Calculated properties

Compound	Case	Functional	Remark	Result
beta-gallium oxide	Ir_Ga, 0 charge state, on the gallium site with 6 oxygen neighbors between 1.94 and 2.07 Å	r2SCAN meta-GGA	-	average Bader charge of 2 O atoms 2.0 Å from the defect center -1.21 e; average Bader charge of 4 O atoms 2.1 Å from the defect center -1.20 e; average Bader charge of 4 Ga atoms 3.1 Å from the defect center 1.99 e; q_Bader(Ga) for one atom 3.3 Å from the defect center 1.91 e; average Bader charge of 3 Ga atoms 3.4 Å from the defect center 1.91 e; q_Bader(O) for one atom 3.4 Å from the defect center -1.29 e
gaseous HfCl3(OtBu)	name: (tert-butoxo)trichlorohafnium	G0W0@ωB97X-D3(BJ)//ωB97X-D3(BJ)	not checked against measurements	binding energy of occupied level 7 counted down from the HOMO, degenerate levels counted once 13.5 eV; binding energy of occupied level 8 counted down from the HOMO, degenerate levels counted once 13.7 eV; binding energy of occupied level 9 counted down from the HOMO, degenerate levels counted once 14.1 eV; binding energy of occupied level 10 counted down from the HOMO, degenerate levels counted once 14.6 eV; binding energy of occupied level 11 counted down from the HOMO, degenerate levels counted once 16.0 eV; binding energy of occupied level 12 counted down from the HOMO, degenerate levels counted once 16.6 eV